Simulation summary

Crystal; Method; Nearest-neighbour B_ads–Rh_surf distance [angstrom]; Nearest-neighbour H_ads–Rh_surf distance [angstrom]; r_max(B–H), adsorbate-internal bonds [angstrom]
BH3 on Rh(100); rev-vdW-DF2; 2.09; 1.73; 1.42